Simulation summary

r²SCAN+rVV10 predicts that Sr4SnSi2GeO12 (space group P1) has a hole effective mass (harmonic mean over directions) of 3.228 m0 and a mixing energy relative to Sr2SiGeO6 and Sr2SnSiO6 in the P21 structure of 3.394 meV atom⁻¹.
DFT (r2SCAN) gives BaPbTe2 (space group R-3m) a hole effective mass (harmonic mean over directions) of 0.418 m0.
DFT-PBEsol predicts that CsRb3TeHI (space group Imm2) (remark: doubtful) has a hole effective mass (harmonic mean over directions) of 1.424 m0.
SG4 gives Al2TaNbO8 (space group Immm) a hole effective mass (harmonic mean over directions) of 1.652 m0.
hybrid DFT (HSE06) predicts that K2HfCl4Br2 (space group I4/m) (remark: doubtful) has a hole effective mass (harmonic mean over directions) of 2.026 m0.
DFT-PBEsol predicts that K3AgAu2Cl6 (space group C2/m) (remark: doubtful) has a hole effective mass (harmonic mean over directions) of 2.541 m0.
DFT (r2SCAN) gives ZrGe2O6 (space group P-31m) a hole effective mass (harmonic mean over directions) of 1.921 m0, an arithmetic mean of the Voigt and Reuss shear moduli of 126.0 GPa, a Young's modulus (Voigt–Reuss–Hill average) of 320.7 GPa, a C11 of 423.3 GPa and a C12 of 169.4 GPa.
r²SCAN+D3(BJ) predicts that GaBP2 (space group P3m1) has a hole effective mass (harmonic mean over directions) of 0.321 m0.